Calculated properties

PBEsol predicts that SrGaSiH (space group P3m1) has a B_0 of 55 GPa.